Calculated properties

r2SCAN gives the (011) surface of BiCuCl2F2 [C2/c] a surface energy of 0.06 J/m2.
r2SCAN+rVV10 gives Li$_{7}$BiS$_{2}$(1 0 2) surface [I4/mmm, No. 139] (remark: may be polar) a surface energy of 0.58 J/m2.